According to r²SCAN shifted to the HSE06 gap, LiTlPu2S4 [Cmcm] has a theoretical absorption edge offset above E_g of 0.00 eV, a photon energy at which the direct absorption coefficient reaches 10 μm⁻¹ of 2.01 eV, a linear absorption coefficient (direct transitions, 589 nm) of 15 per μm and a maximum theoretical PV efficiency for a 0.5-micrometer-thick absorber (direct absorption only) of 23.8 %.

At the r²SCAN+U shifted to the HSE06 gap level, NiHg2TeO6 [R-3, #148] shows a theoretical absorption edge offset above E_g of 1.09 eV, a photon energy at which the direct absorption coefficient reaches 10 μm⁻¹ of 3.45 eV, a linear absorption coefficient (direct transitions, 589 nm) of 0.071 per μm and a maximum theoretical PV efficiency for a 0.5-micrometer-thick absorber (direct absorption only) of 6.1 %.

According to r²SCAN shifted to the HSE06 gap, RhCoZr2Sb2 [Pm, #6] has a theoretical absorption edge offset above E_g of 0.75 eV, a photon energy at which the direct absorption coefficient reaches 10 μm⁻¹ of 2.25 eV, a linear absorption coefficient (direct transitions, 589 nm) of 2.6 per μm and a maximum theoretical PV efficiency for a 0.5-micrometer-thick absorber (direct absorption only) of 14.2 %.

According to r²SCAN+rVV10 shifted to the HSE06 gap, C16H14Cl2N2O2 [P-1, #2] has a theoretical absorption edge offset above E_g of 0.10 eV, a photon energy at which the direct absorption coefficient reaches 10 μm⁻¹ of 2.76 eV, a linear absorption coefficient (direct transitions, 589 nm) of 0.00 per μm and a maximum theoretical PV efficiency for a 0.5-micrometer-thick absorber (direct absorption only) of 6.6 %.